DFT results

LaTl<sub>2</sub>Br<sub>5</sub> (space group Cmcm) by r²SCAN+rVV10 → net magnetic moment 0.00 μB per atom
MnLiF<sub>3</sub> (space group P1) by r2SCAN meta-GGA (remark: the magnetic order is undecided) → net magnetic moment 0.00 μB per atom
Zr<sub>6</sub>CI<sub>12</sub> (space group R-3) by r²SCAN+rVV10 → net magnetic moment 0.00 μB per atom
iron orthotantalate (space group I4<sub>1</sub>md) by r²SCAN+rVV10 → net magnetic moment 0.00 μB per atom
PaLi<sub>7</sub>O<sub>6</sub> (space group R3) by r2SCAN meta-GGA → net magnetic moment 0.00 μB per atom
NiSc<sub>4</sub>As (space group I422) by DFT (PBE) → net magnetic moment 0.20 μB per atom
InPd<sub>9</sub> (space group Amm2) by DFT (PBE) → net magnetic moment 0.00 μB per atom
Pb<sub>2</sub>Cs (space group P6<sub>3</sub>/mmc) by r2SCAN meta-GGA → net magnetic moment 0.00 μB per atom
AgK<sub>3</sub>O<sub>2</sub> (space group P4<sub>2</sub>/mcm) by r2SCAN meta-GGA → net magnetic moment 0.00 μB per atom
barium dihydroxide (space group P2<sub>1</sub>2<sub>1</sub>2<sub>1</sub>) by DFT (PBE) → net magnetic moment 0.00 μB per atom
CrBaO<sub>2</sub>F (space group Cmcm) by r²SCAN+rVV10 → net magnetic moment 0.00 μB per atom
Ag<sub>5</sub>SbS<sub>4</sub> (space group Cmc2<sub>1</sub>) by r2SCAN meta-GGA → net magnetic moment 0.00 μB per atom
IrCo<sub>2</sub>Sr<sub>3</sub>O<sub>9</sub> (space group Cm) by r²SCAN+U → net magnetic moment 0.00 μB per atom
HgPbF<sub>6</sub> (space group P-6) by r2SCAN meta-GGA → net magnetic moment 0.00 μB per atom
Gd2OCl4 (space group P21/m) by r2SCAN meta-GGA → net magnetic moment 0.00 μB per atom
CsHgBr3 (space group Pm-3m) by r2SCAN meta-GGA → net magnetic moment 0.00 μB per atom